Q: What does r2SCAN give for MgGeSe3 (Pm, #6)?
A: The shear elastic modulus is 18 GPa and the Young's modulus E is 43 GPa.